DFT results

PdNi2 (Immm) was studied in PBEsol, where its near-Fermi-level density of states (DOS, window half-width ≈ 0.2 eV) equals 1.625 states/eV per atom, its average band velocity magnitude at EF equals 2.493 10⁵ m/s, its spin polarization near the Fermi level equals -80.46 % and its maximum local spin moment equals 0.724 μB.
S substituting for P in Zr4CuP (P4/mcc) (1 in 4) was studied in r²SCAN, where its lattice parameter along the a axis equals 6.472 Å, its c-axis lattice parameter equals 5.400 Å, its ⟨dNN⟩ (dopant site, 10-fold coordination) equals 2.780 Å and its ΔV/V (per-atom volumes) equals 0.021 %.